First-principles data

Cd2Mg2SeS3 (space group C2, monoclinic) / TASK / reciprocal of the direction-averaged inverse hole effective mass: 0.653 m_e
CsRbGeCl4 (space group I4mm, tetragonal) / r²SCAN / reciprocal of the direction-averaged inverse hole effective mass: 0.216 m_e / ω_max(Γ) of the simulation cell: 208.9 1/cm
Ba3NP (space group P6_3/mmc, hexagonal) / optPBE-vdW / reciprocal of the direction-averaged inverse hole effective mass: 0.300 m_e
LaBrI2 (space group Cmcm) / LDA / reciprocal of the direction-averaged inverse hole effective mass: 0.636 m_e
Sc2CuAgSn2S6 (space group Cm, monoclinic) / GGA-PBEsol / reciprocal of the direction-averaged inverse hole effective mass: 0.537 m_e / G_Hill: 21.80 GPa / Young's modulus E in the Hill approximation: 55.83 GPa / ω_max(Γ) of the simulation cell: 360.4 1/cm / Poisson's ratio (Voigt–Reuss–Hill average): 0.280 / longitudinal acoustic velocity (polycrystalline average): 3.904 km/s
Fr2K2OBrCl (space group I4mm, tetragonal) / LDA (remark: doubtful) / reciprocal of the direction-averaged inverse hole effective mass: 1.511 m_e
NiHgF6 (space group R-3) / TASK (remark: doubtful) / reciprocal of the direction-averaged inverse hole effective mass: 3.614 m_e
CsNa2SbSeS3 (space group Cm, monoclinic) / r²SCAN / reciprocal of the direction-averaged inverse hole effective mass: 2.079 m_e / ω_max(Γ) of the simulation cell: 373.1 1/cm / formation energy referenced to the I-42m phases of CsNa2SbSe4 and CsNa2SbS4: 0.749 meV atom⁻¹
LiLaYC3O9F (space group P3m1) / TASK (remark: doubtful) / reciprocal of the direction-averaged inverse hole effective mass: 1.884 m_e
Li2AlInSeS3 (space group P1, triclinic) / r²SCAN (remark: doubtful) / reciprocal of the direction-averaged inverse hole effective mass: 0.774 m_e
Zn3CdO2S2 (space group C2, monoclinic) / r²SCAN / reciprocal of the direction-averaged inverse hole effective mass: 0.494 m_e / ω_max(Γ) of the simulation cell: 473.9 1/cm / formation energy referenced to the I-42d phases of Cd2OS and Zn2OS: 4.671 meV atom⁻¹
B4N3P (space group Pm, monoclinic) / r²SCAN / reciprocal of the direction-averaged inverse hole effective mass: 0.297 m_e
CsRb2InCl4 (space group P2/m, monoclinic) / HSE06 (remark: doubtful) / reciprocal of the direction-averaged inverse hole effective mass: 2.488 m_e
Mg2AgAlTe4 (space group I-42m, tetragonal) / TASK / reciprocal of the direction-averaged inverse hole effective mass: 0.710 m_e
K2Tl3InI6 (space group C2, monoclinic) / r²SCAN (remark: doubtful) / reciprocal of the direction-averaged inverse hole effective mass: 0.773 m_e
Ag2AcScSe4 (space group P2/m, monoclinic) / EV93 (remark: doubtful) / reciprocal of the direction-averaged inverse hole effective mass: 0.351 m_e
Ba2SrBr6 (space group P-62m, hexagonal) / GGA-PBEsol / reciprocal of the direction-averaged inverse hole effective mass: 0.921 m_e / G_Hill: 14.80 GPa / Young's modulus E in the Hill approximation: 38.76 GPa / second-order elastic constant C11: 54.48 GPa / second-order elastic constant C12: 28.53 GPa
SrH2CdO2Cl2 (space group P3m1, trigonal) / GGA-PBEsol (remark: doubtful) / reciprocal of the direction-averaged inverse hole effective mass: 2.781 m_e
BaSrAuP (space group F-43m, cubic) / EV93 / reciprocal of the direction-averaged inverse hole effective mass: 0.270 m_e
Y2ScAlO6 (space group C2/m, monoclinic) / LDA / reciprocal of the direction-averaged inverse hole effective mass: 0.999 m_e
Fr2KTl3Cl6 (space group Amm2, orthorhombic) / r2SCAN+rVV10 (remark: doubtful: this method may have relaxed the cell to another structure than the given one) / reciprocal of the direction-averaged inverse hole effective mass: 0.785 m_e
Ba2SrCaTa2O9 (space group P-3m1, trigonal) / GGA-PBEsol (remark: doubtful) / reciprocal of the direction-averaged inverse hole effective mass: 1.400 m_e
CsRb3Sr2Ca2As4 (space group Fmm2, orthorhombic) / r²SCAN / reciprocal of the direction-averaged inverse hole effective mass: 0.981 m_e / ω_max(Γ) of the simulation cell: 206.3 1/cm / formation energy referenced to the P-4m2 phases of Rb2SrCaAs2 and Cs2SrCaAs2: 1.784 meV atom⁻¹
BeSiAs2 (space group Pna21) / GLLB-SC / reciprocal of the direction-averaged inverse hole effective mass: 0.305 m_e